{"formula": "MgZn8", "sg": "I4/mmm", "xc": "PET-OMAD-S (machine-learned potential)", "lowest ω_opt(Γ) (< 0 if imaginary) [cm^-1]": 56.37}
{"formula": "CdZnZr₄S", "sg": "#2", "xc": "MACE-MPA-0 (machine-learned potential)", "lowest ω_opt(Γ) (< 0 if imaginary) [cm^-1]": 38.75}
{"formula": "AgMgP", "sg": "#129", "xc": "HSE12", "lowest ω_opt(Γ) (< 0 if imaginary) [cm^-1]": 62.13}
{"formula": "ScZn3AlO6", "sg": "R3m", "xc": "rigid-ion Morse (force field)", "lowest ω_opt(Γ) (< 0 if imaginary) [cm^-1]": 67.76}